Simulation summary

According to harmonic transition-state theory on optB88-vdW//rev-vdW-DF2, the reaction H2* → 2 H* on Al-terminated θ-CuAl2(001) precovered with 15.7 Al per nm² (A = 1.46 nm²) (remark: the same calculation in rev-vdW-DF2 missed its lab check on clean surfaces' barriers; the surface itself rearranges) has a log10 of the reverse rate constant in s⁻¹ at 300 °C, per site at unit coverages of 5.0 and a reactive sticking coefficient at 300 °C (log10) of -7.3.
At the harmonic transition-state theory on r2SCAN+rVV10//rev-vdW-DF2 level, splitting of chemisorbed CH₂OH into adsorbed HCHO and a hydrogen adatom on Al-terminated Al₃Ta(110) (remark: the same calculation in rev-vdW-DF2 missed its lab check on barriers; a lower minimum than the products' lies just after the saddle) shows a log10 of the reverse rate constant in s⁻¹ at 300 °C, per site at unit coverages of 8.0.
At the harmonic transition-state theory on optB88-vdW//rev-vdW-DF2 level, the process Hf(NH₂)Br(a) → Hf(HBr)(NH)(a) at the Hf/N-terminated HfN(100) surface (remark: the same calculation in rev-vdW-DF2 missed its lab check on barriers; the program warned about an electronic state; a pose with a barely broken bond is lower; probably too high; only an estimate, as no saddle converged) shows a log10 kb(300 °C) in s⁻¹, backward reaction of 12.1.
At the harmonic transition-state theory on rev-vdW-DF2 level, the reaction HCOOH* → HCO* + OH* on Ru(0001) precovered with 1.3 (EtCp) per nm² (A = 1.59 nm²) (remark: this method missed its lab check on clean surfaces' barriers; an adsorbed state may be short-lived) shows a log10 of the reverse rate constant in s⁻¹ at 300 °C, per site at unit coverages of 5.0.